Computed values

r2SCAN+U+rVV10 predicts that NiCu5Cl12 (space group C2/m) has a d_NN(Cu–Cl) of 2.28 Å and a d_NN(Ni–Cl) of 2.35 Å.
r2SCAN+rVV10 gives La4AsP2O (space group Cmcm) a d_NN(La–O) of 2.36 Å, a d_NN(La–P) of 2.94 Å and a d_NN(La–As) of 3.19 Å.
r2SCAN+rVV10 predicts that InRb3Cs2I6 (space group C2/m) has a d_NN(In–I) of 3.57 Å, a d_NN(Rb–I) of 3.60 Å and a d_NN(Cs–I) of 3.77 Å.
r2SCAN predicts that Pt3PdSr2Sb4 (space group P-4m2) has a d_NN(Pt–Sb) of 2.64 Å, a d_NN(Pd–Sb) of 2.71 Å and a d_NN(Sr–Pd) of 3.47 Å.
r2SCAN+rVV10 predicts that GaFr2Cl5 (space group I4mm) has a d_NN(Ga–Cl) of 2.22 Å and a d_NN(Fr–Cl) of 3.61 Å.
r2SCAN gives Rh6ZrMg5 (space group Cmmm) a d_NN(Mg–Rh) of 2.67 Å and a d_NN(Zr–Rh) of 2.69 Å.
r2SCAN predicts that Cu6Pd12Se (space group R-3) has a d_NN(Pd–Pd) of 2.64 Å, a d_NN(Pd–Cu) of 2.65 Å and a d_NN(Pd–Se) of 2.75 Å.
r2SCAN+rVV10 predicts that HgPbKCl5 (space group C2/c) has a d_NN(Hg–Cl) of 2.49 Å, a d_NN(Pb–Cl) of 2.79 Å and a d_NN(K–Cl) of 3.06 Å.